First-principles data

1. alpha-aluminum oxide in R-3c, Ga–Zr complex (Ga_Al–Zr_Al), charge 0, spin 1/2, about C1 symmetry, nucleus: Al with 6 O at 1.80 to 2.00 Å, 3.25 Å from the atom with the most spin: DD-PBE0 on HSE06 geometries (remark: this charge is never the stable one) quadrupole coupling constant C_Q(²⁷Al) -4.53 MHz, net unpaired spin inside the atomic Voronoi polyhedron 0.005 electrons
2. wurtzite aluminum nitride in P63mc, Sc–vacancy complex (Sc_Al–Vac_N), charge 0, spin 1/2, about Cs symmetry, nucleus: Al with 3 N at 1.88 to 1.90 Å, 2.93 Å from the atom with the most spin: DD-PBE0 on HSE06 geometries quadrupole coupling constant C_Q(²⁷Al) 10.7 MHz, net unpaired spin inside the atomic Voronoi polyhedron 0.043 electrons